Simulation summary

ωB97M-V/SMD//B3LYP-D4 with no outer waters gives [Mn(C₆H₄O₂)₂(H₂O)]2− in water (distorted trigonal bipyramidal, sextet, ligand bound by 4 phenolic O; ligand, in any protonation state: catecholate) a lowest Wiberg bond order from Mn to the ligand's phenolic O of 0.19, a highest Wiberg bond order from Mn to the ligand's phenolic O of 0.25 and a Mn–OH2 Wiberg bond index of 0.09.

r2SCAN + harmonic transition-state theory predicts that Arᵢ diffusion in Co-Al compound CoAl [Pm-3m] (in a 1 bar argon atmosphere, treated as a dilute solid solution with no compound phases) (remark: not checked against measurements; run without spin, though r2SCAN would give the crystal moments; the small cell strains the interstitial, raising its energy; the small cell strains the saddle, raising its energy) has a log10 permeability in atoms/(m·s) at 100 °C of -179.2, a log10 permeability in atoms/(m·s) at 400 °C of -92.5 and a log10 permeability in atoms/(m·s) at 800 °C of -52.3.

r2SCAN on r2SCAN+rVV10 geometries gives a C atom (bonded to H and 2 C; C-C 1.38 to 1.39 Å; one of 2 alike) of intact adsorbed pyridine on pristine GaN (10-10) facet (surface concentration Γ = 1.01 nm⁻²) (remark: less sure, as electrons probably drifted into a level that the hole pulls down) an atoms-in-molecules (AIM) charge on C with the core vacancy present and its charge counted of -1.24 e and a gain in QTAIM electron population of the adsorbate due to the core hole (exaggerates the charge transfer) of 0.19.

PBE0-D3(BJ)/SMD//B3LYP-D4 gives the wet-etch step in which HF and H₃O⁺ in water jointly break the Si-O bond of the SiO₂ cluster model SiF₃-OSiF₃ (3 extra explicit H2O, [preassociated etchant] = 1 M, associative mechanism) (remark: this method missed its lab check) a G(product complex) − G(separated reactants) at 25 °C of 30.4 kJ mol⁻¹.

HSE06//r2SCAN+rVV10 gives the removal of one surface atom as LaCl3(g) on reconstructed hydroxylated hexagonal La₂O₃(0001) with OH groups after adsorption of 3.3 HCl/nm² (in-plane supercell area: 1.20 nm2) (remark: not checked against measurements; a rebuilt layer, which a real surface needn't reach; an upper bound) a lowest removal energy found among the sites, with any ligands supplied by the surface of 5.27 eV.

DFT (r2SCAN) predicts that vacancy-mediated Sn diffusion in titanium silicide TiSi [Pnma] (Si-site substitution plus Si vacancy, b < c < a cell convention) (remark: this method missed its lab check) has an activation energy of diffusion at a fixed vacancy concentration of 3.04 eV.

r2SCAN+rVV10 gives a polar Pca2_1 HfO₂(001) slab between the (110) faces of two tungsten electrodes shorted together (film thickness 8 cation planes, BCC W electrodes strained to the film, sharp interfaces, single domain, cubic fluorite reference for P) (remark: this method missed its lab check; includes any change in the interface's bonding) a Φn(P away from electrode) − Φn(P toward electrode) of -0.48 eV and a screening length λ_eff of -0.036 Å.

RPBE on r2SCAN geometries gives dissolved Ir in Al [Fm-3m] (remark: the same calculation in r2SCAN missed its lab check on differences between solutes) an equilibrium vacancy-mechanism diffusion activation energy Q, measured from its lowest-energy site of 1.95 eV.

HSE06//r2SCAN+rVV10 predicts that the removal of one surface atom as GeI2(g) on originally adsorbate-free Ge(100) with buckled dimer rows in p(2×2) order, with 7.8 I nm⁻² added by adsorption (in-plane supercell area: 1.28 nm2) (remark: not checked against measurements; a rebuilt layer, which a real surface needn't reach; an upper bound) has a lowest removal energy found among the sites, with any ligands supplied by the surface of 0.29 eV.

rev-vdW-DF2 predicts that Al(EtCp)(CH3)2 adsorbed on Al-terminated Ni2Al3(10-11) (remark: this method missed its lab check; an adsorbate's ring lies on the surface, and has nearly left its metal) has an adsorption energy E_ads (negative = bound) of -2.00 eV and a reaction energy of formation from solid aluminum, gaseous CH₄ and gaseous H₂ of 6.20 eV.

PBEsol ΔSCF on r2SCAN+rVV10 geometries gives a Ru atom (bonded to 7 C, and to Ta of the surface) of intact adsorbed Ru(EtCp)2 on bare, distorted (100) surface of cubic TaN (surface concentration Γ = 0.65 nm⁻²) (remark: not checked against measurements; the thin slab distorts; the surface is metastable, as it has a lower form; a lower magnetic state wasn't used; partly dissociated, with a bond stretched by over 18%; the slab is probably too thin, so it may be 0.4 eV off; a bond of the surface opens; less sure for a transition metal in a compound) a core-level Ru 3d5/2 binding-energy shift (relative to Ru bonded to 10 C in gaseous Ru(EtCp)2, after adding the adsorbate-free surface's work function) of -2.50 eV.

r2SCAN-D4/SMD//B3LYP-D4 with 12 explicit outer waters gives the aqueous equilibrium [TiO(OH)4]²⁻ + C3H6O3 ⇌ [TiO(C3H4O3)(OH)2]²⁻ + 2 H2O (ligand, in any protonation state: L-lactate) (remark: not checked against measurements, and ωB97M-V/SMD's mean absolute error on binding constants is 2.5 log units) a log10 equilibrium constant (25 °C) of 10.2.

LAK on r2SCAN geometries gives an O atom (bonded to 3 Ga at 1.83 to 2.00 Å) in In-Ga-O in the amorphous phase (In:Ga at. ratio 1:2) (defect-free quenched configuration #3) (remark: such values missed their lab check; a learned potential made the glass) a C_Q(¹⁷O) of 5.35 MHz.

hybrid DFT (HSE06) predicts that Pd on Zn's site in wurtzite ZnO [P63mc] (charge +2, spin 1, about C3v symmetry, nucleus: O with 1 Pd at 2.01 Å and 3 Zn at 2.05 Å, 2.01 Å from the atom with the most spin) has an a_iso(¹⁷O) of -2.33 MHz, an anisotropic ¹⁷O hyperfine coupling constant b (A∥ = a + 2b) of 2.45 MHz, an electric quadrupole interaction constant eQV_zz/h of O-17 of -5.83 MHz, a nuclear quadrupole coupling asymmetry η of 0.00, an atomic spin population (Voronoi partitioning) of 0.001 electrons and an integrated p spin density inside the atomic PAW sphere of 0.001 electrons.

DFT-PBEsol predicts that the H adatom on the (110) surface of Ru-Al compound RuAl [Pm-3m] (H adsorbed at the step and coordinated to 1 Ru in the edge row, on unreconstructed stepped (5 4 -1) with 10.9 Å terraces and steps parallel to [1-11], one H every 10.3 Å along the step) has a height relative to the unrelaxed step edge, lesser of its 2 distinct values of 1.01 Å, an adsorbate height above the unrelaxed step edge (higher of 2 distinct values) of 1.04 Å, a Δx from the unrelaxed step edge toward the lower terrace, lowest of 2 distinct values of 0.48 Å, a horizontal offset from the bulk-terminated step edge towards the lower terrace, largest of its 2 distinct values of 0.50 Å, a d_min(H–Ru), lower of 2 distinct values of 1.70 Å and a nearest-neighbor H–Ru distance (larger of 2 distinct values) of 1.71 Å.

HSE06 on r2SCAN geometries predicts that a Ga atom (bonded to 4 O; to 5 O without the defect; 3.80 Å from the defect) at interstitial H (charge -1; as a hydroxyl; nearest metals Ga at 2.6 Å, Ga at 2.7 Å, Ga at 2.8 Å, Ga at 2.9 Å and Ga at 3.0 Å) in In-Ga-O in the amorphous phase (In:Ga at. ratio 1:5) (remark: such values missed their lab check; a learned potential made the glass; metals trap two of the electrons, and in HSE06 such forms are almost never as stable as charge +1; includes a lasting rearrangement of the glass) has a C_Q (e²qQ/h) of ⁷¹Ga of 33.4 MHz.